Computed values

CH₃CHOH* dissociation to CH₃CHO* + H* at the (110) surface of tungsten
functional: r²SCAN+rVV10//rev-vdW-DF2
remark: the same calculation in rev-vdW-DF2 missed its lab check
activation barrier from the adsorbed reactant: 0.52 eV

amorphous In-Zn-O with In:Zn = 1:1, O atom (bonded to 3 In and 1 Zn; 3.27 Å from the defect) at interstitial H (charge -1; as H on metal; nearest metals Zn at 1.7 Å, In at 1.8 Å, Zn at 2.7 Å, Zn at 2.8 Å and Zn at 2.8 Å)
functional: r²SCAN
remark: not checked against measurements; a learned potential made the glass; usually not the lowest form at this charge; without the cell's charged background, about 0.2 eV higher per unit of positive charge; with the core hole its sign may differ
initial-state O 1s binding-energy shift (relative to its element's mean in the defect-free film): 0.38 eV
initial-state O 1s binding-energy shift (relative to the same atom without the defect): 0.07 eV